[GGA-PBEsol] BaCaNiSbO₆ [F4̄3m]: highest phonon frequency at q = 0 for the cell used in the calculation = 683.7 1/cm
[r²SCAN] Nb2WMo [P4/mmm]: (ρλ)_ab = 7.001 10⁻¹⁶ Ω m², ρλ along the c-axis = 7.331 10⁻¹⁶ Ω m²
[LDA] NbSiAs [P4/nmm]: DOS within ~0.2 eV of EF = 0.194 states/eV per atom
[HSE] AgTaCl6 [R-3], at 0.5 GPa: volume strain εV = -3.799 %
[GGA-PBEsol] FeN₂ [Pnnm], with the lattice vectors of RuN₂: lowest zone-center optical phonon frequency (negative if imaginary) = 120.0 1/cm
[LDA] ZrTe [Pnma], with the lattice vectors of TiTe: DOS within ~0.2 eV of EF = 0.498 states/eV per atom
[r²SCAN+rVV10] Ru₃Ni₂Al₅ [P2/m]: ΔEf = -0.8 eV/atom
[GGA-PBEsol] In₄NP₂As [Cm]: mean atomic volume = 23 Å³/atom
[GGA-PBEsol] Al3As2Sb [Cmc21] (remark: doubtful): static εr = 12
[GGA-PBEsol] CsCaCl₃ [P4/mbm] (remark: without LO-TO splitting): top zone-centre optical mode = 264 1/cm
[GGA-PBEsol] HfNb₅Pd₂ [Immm], (100) in-plane biaxial strain of -1%: lowest zone-center optical phonon frequency (negative if imaginary) = 72.62 1/cm
[HSE] MgY₃C [Pm3̄m], uniaxially strained by +2% along [110]: DOS within ~0.2 eV of EF = 0.916 states/eV per atom, E_strain = 3.518 meV/atom, tension-positive uniaxial stress = 2.167 GPa
[HSE] BaSrPdGa [R3m], pressurized to 6 GPa: DOS within ~0.2 eV of EF = 0.638 states/eV per atom, mean Fermi velocity ⟨vF⟩ = 3.905 10⁵ m/s
[LDA] AlBiO₂ [C2/m]: DOS within ~0.4 eV of EF = 0.140 states/eV per atom
[LDA] Sn₂P₂Te₅ [P3̄m1]: bulk modulus = 50 GPa
[HSE] Ca2InNi2 [Immm]: DOS within ~0.2 eV of EF = 0.466 states/eV per atom